Simulation summary

rev-vdW-DF2 gives SiClN(CH₃)₂(ads) on the mixed Sc–Si termination of ScSi(010) (unit cell edges c < a < b) (remark: some starts fell apart, so it may be short-lived) a d_Si–Cl of the adsorbed species of 2.25 Å.